Simulation summary

PBEsol+D3(BJ) run on Cu₇Au (P-6m2, No. 187) finished: average DOS within approximately ±0.2 eV of the Fermi level = 0.343 states/eV per atom
MS-B86bl run on TaMoAsP (Imm2, No. 44), uniaxial [100] strain of +1.5%, laterally clamped finished: average DOS within approximately ±0.2 eV of the Fermi level = 0.379 states/eV per atom, mean Fermi speed = 4.851 10⁵ m/s
optB86b-vdW run on InGeSb (Cm, No. 8) finished: average DOS within approximately ±0.2 eV of the Fermi level = 0.401 states/eV per atom
r2SCAN run on BaV2PbO6 (P4/mmm) finished: average DOS within approximately ±0.2 eV of the Fermi level = 0.318 states/eV per atom, spin polarisation in the vicinity of the Fermi level = 99.68 %, maximum site-projected spin moment = 1.071 μB
r2SCAN run on HfPtGe (P-62m) finished: average DOS within approximately ±0.2 eV of the Fermi level = 0.320 states/eV per atom, relative energy vs. the Pnma polymorph = 46.86 meV per atom
PBEsol run on Y₂FeO₄ (I4/mmm, No. 139), at 2 GPa finished: average DOS within approximately ±0.2 eV of the Fermi level = 0.276 states/eV per atom, spin polarisation in the vicinity of the Fermi level = -65.33 %, maximum site-projected spin moment = 2.246 μB
PBEsol run on FeB-type TiSi, applied [010]–[001] shear of +3% finished: average DOS within approximately ±0.2 eV of the Fermi level = 0.301 states/eV per atom, total energy per atom referenced to zero strain = 4.035 meV per atom, shear stress τ = 2.957 GPa
HSE06 run on W₂Pt₄Ni₃ (C2/m, No. 12), +1.2% uniaxial strain parallel to [100] finished: average DOS within approximately ±0.2 eV of the Fermi level = 0.349 states/eV per atom
PBEsol+SOC run on Ti2FeIrCo2Al2 (P-4m2) finished: average DOS within approximately ±0.2 eV of the Fermi level = 0.511 states/eV per atom, maximum site-projected spin moment = 0.444 μB, maximum magnitude of the site-projected orbital moment = 0.009 μB
sX-LDA run on NiAs-type IrSn (P6₃/mmc, No. 194) finished: average DOS within approximately ±0.2 eV of the Fermi level = 0.303 states/eV per atom, mean Fermi speed = 9.620 10⁵ m/s
r2SCAN run on Ca₂SnPbAsP (P4mm, No. 99), under biaxial strain of +2% in the (001) plane finished: average DOS within approximately ±0.2 eV of the Fermi level = 0.239 states/eV per atom, total energy per atom referenced to zero strain = 7.676 meV per atom, mean in-plane stress (negative in compression) = 2.146 GPa
LDA run on Pd₃InSn₂ (P-6m2, No. 187), at 2 GPa finished: average DOS within approximately ±0.2 eV of the Fermi level = 0.483 states/eV per atom